Calculated properties

- interstitial N at the Σ11 (113)[1-10] symmetric tilt grain boundary in L12 Al3Sc, 1.81 solute atoms per nm²: PBEsol + Landauer transport (remark: the same calculation in r2SCAN missed its lab check on pure metals' clean boundaries; may not be converged) RA_doped − RA_clean 0 fΩ m², ASR (area-specific resistance) 1.71 fΩ m², mean electron reflectivity 49.6 %, area-normalized Landauer conductance 0.2898 ×10¹⁵ S/m²
- a shorted capacitor of wurtzite Al0.67Sc0.33N (0001) between Ti-ended TiN(111) electrodes, 8 cation planes thick, ordered alloy with zigzag chains of the rarer cation, at +2% biaxial strain, rock-salt TiN strained to fit the film, abrupt single-domain model: RPBE on r2SCAN+rVV10 geometries (remark: the same calculation in r2SCAN+rVV10 missed its lab check; includes any change in the interface's bonding) ferroelectric modulation of the electron barrier height (polarisation away from minus towards the electrode) -0.97 eV
- the reaction Ru(Me-amd)* + O* → Ru(CH3NC(CH3)NCH2)* + OH* on Ru(0001), Me-amd: N,N'-dimethylacetamidinate: RPBE//rev-vdW-DF2 (remark: the barrier may be too low, as DFT didn't follow the whole path) barrier height from the separately adsorbed reactants 1.08 eV
- nitrided SiO₂ film on a 4H-SiC(112̄0) substrate, mean line of the regular Si atoms inside the 4H-SiC in a stack: r2SCAN ΔSCF on HSE06 geometries (remark: one small model of the interface) Si 2p binding energy relative to the 4H-SiC valence band maximum, calibrated to one measured line 99.61 eV
- 4H-carborundum, B-for-C substitution (BC), 4H polytype, charge 0, spin 1/2, on the quasi-cubic site of C, about C1 symmetry, nucleus: C with 4 Si at 1.87 to 1.90 Å, 3.15 Å from the atom with the most spin: r2SCAN on HSE06 geometries integrated spin magnetization in the atom's Voronoi volume 0.024 electrons
- ZrO₂ (polar orthorhombic Pca2₁) doped with Gd on 6.25% of the cation sublattice and charge-balanced by vacancies on 1.56% of O sites, (001) film at -1% biaxial strain, one quasi-random Zr30Gd2O63 cell, uniform polarization reversal with the polar and spacer layers swapping roles: LDA (remark: not checked against measurements) ferroelectric switching barrier 19.6 meV per formula unit, reaction energy of polarization switching, E_final − E_initial, without dopant rearrangement 12.7 meV per formula unit, spontaneous polarization P_s (half the switched charge along c) 50.0 μC cm⁻²
- gas-phase dissociative electron attachment e⁻ + nBuNH2 → nBu + NH2⁻, parent molecule: butylamine: CCSD(T)//ωB97X-D3(BJ) (remark: not checked against measurements) 0 K thermochemical threshold energy 2.86 eV
- zinc-blende CdS (F-43m), interstitial Si, with the pure elements as reservoirs: r2SCAN with HSE06 band edges (remark: a lower state may be missing; the guest may have taken a host atom's site; not checked against measurements) formation energy (E_F = E_g/2) 2.12 eV, most stable charge state with the Fermi level at midgap 2 e
- cubic AlIr (Pm3̄m, No. 221): PBEsol on rescaled r2SCAN geometries (remark: not checked against measurements) area-normalised bulk conductance in the ballistic limit ([12̄1] direction, 300 K) 0.326 ×10¹⁵ S/m²
- HCl adsorbed on bare diamond(100), with symmetric dimers (2×1), coverage 0.99 per nm², reacted: split into Cl (on C) and H (on C), 1 Cl-H bond opened: HSE06-D3//r2SCAN+rVV10 (remark: the same calculation in r2SCAN+rVV10 missed its lab check; other products may be lower) E_ads for reactive adsorption from the gas phase (negative if exothermic) -2.79 eV
- hydrogen at a Σ3 (112)[11̄0] symmetrical tilt grain boundary in face-centered cubic rhodium, interstitial, 2.83 solute atoms per nm²: PBEsol + Landauer transport (remark: the same calculation in r2SCAN missed its lab check on pure metals' clean boundaries; may not be converged) RA_doped − RA_clean -0.010 fΩ m², ASR (area-specific resistance) 0.375 fΩ m², mean electron reflectivity 46.3 %, area-normalized Landauer conductance 1.234 ×10¹⁵ S/m²
- the FeB-type TiSi(010) / 3.1 O atoms per nm² / FeB-type TiSi(010) junction, listed from the bottom up, close-packed rows parallel: PBEsol + Landauer transport (remark: the same calculation in r2SCAN missed its lab check on sharp joins of pure metals; an idealized interface; a lower structure may exist) ASR (area-specific resistance) 2.36 fΩ m², mean electron reflectivity 37.9 %, area-normalized Landauer conductance 0.1605 ×10¹⁵ S/m²